DFT results

We ran DFT (r2SCAN) on the niobium zinc carbide Nb4Zn2C [Fd-3m] and found that its shear modulus G is 90 GPa and its Young's modulus E is 235 GPa.

When As2TeSe2 [C2/m] is calculated with DFT (r2SCAN), the shear modulus G is 12 GPa and the Young's modulus E is 30 GPa.